Simulation summary

Within r2SCAN on r2SCAN+rVV10 geometries, a substrate-free ultrathin film of anatase-type TiO2 (parent space group I41/amd, (100) orientation, 8 cation layers) (2×1 cell, with 3 × (O added as a peroxide) on each face per 72 Å² cell) (remark: not checked against measurements; these methods wrongly put other TiO2 phases below rutile) is found to have an energy relative to the bulk rutile (P42/mnm) phase and free O2 at 0 K of 321.0 meV per cation and an energy of the crystal that it was cut from relative to the bulk rutile (P42/mnm) phase of -42.5 meV per cation.